DFT results

We ran r2SCAN+rVV10 on one HF molecule in non-crystalline As₂Se₃ (at the transition state in the bottleneck of one simulation cell, centered 2.24 Å from the nearest atom of the unperturbed glass, shortest contact H···Se 2.04 Å) (remark: a learned potential made the glass; a lower path may be missing) and found that its Bader charge of the molecule is -0.12 e, its bond length in the molecule is 0.971 Å, its largest displacement of an atom of the glass is 0.78 Å and its strain energy of the glass is 0.44 eV.